Calculated properties

MoPd2 (space group Cmcm), (001) surface, 11.1 Å film by DFT (r2SCAN) → average DOS within approximately ±0.2 eV of the Fermi level 0.774 states/eV per atom
AuCu5Sn6 (space group P-31m), (11-20) surface, 10.8 Å film by DFT-PBEsol → average DOS within approximately ±0.2 eV of the Fermi level 0.414 states/eV per atom
Ca3Ni4In4 (space group I-43m), (001) surface, 3.8 Å film by DFT (r2SCAN) → average DOS within approximately ±0.2 eV of the Fermi level 0.753 states/eV per atom
Ti2Ru4PtAl3 intermetallic (space group #160) by r2SCAN+SOC → average DOS within approximately ±0.2 eV of the Fermi level 0.332 states/eV per atom
WPt2Ni intermetallic (space group #139), (1 0 0) slab, 5.7 Å thick film by DFT-PBEsol → average DOS within approximately ±0.2 eV of the Fermi level 1.133 states/eV per atom
L12 NiFe3 (space group #221), (1 1 1) slab, 4.0 Å thick film by DFT-PBEsol → average DOS within approximately ±0.2 eV of the Fermi level 1.129 states/eV per atom, spin polarisation near the Fermi level -72.41 %, largest local spin magnetic moment μ_spin 2.675 μ_B
W6Mo intermetallic (space group #69) by DFT-PBEsol → average DOS within approximately ±0.2 eV of the Fermi level 0.503 states/eV per atom
NbPt6Ni2 intermetallic, (100)-oriented film, film thickness ~11 Å, plane indexed on the ordered lattice by hybrid DFT (HSE06) → average DOS within approximately ±0.2 eV of the Fermi level 0.516 states/eV per atom
L10 PtV, (1 1 0) slab, 9.4 Å thick film by DFT (r2SCAN) → average DOS within approximately ±0.2 eV of the Fermi level 1.027 states/eV per atom
hcp Hf (space group #194), (0001) slab, 7.5 Å thick film by DFT (LDA) → average DOS within approximately ±0.2 eV of the Fermi level 1.664 states/eV per atom
TiFeCoGa intermetallic (space group #216) by DFT (LDA) → average DOS within approximately ±0.2 eV of the Fermi level 0.210 states/eV per atom, ⟨vF⟩ 2.327 10⁵ m/s
Zr2Ta3Ge4 (zirconium tantalum germanide) (space group #14), (0 1 0) slab, 10.4 Å thick film by HSEsol → average DOS within approximately ±0.2 eV of the Fermi level 0.319 states/eV per atom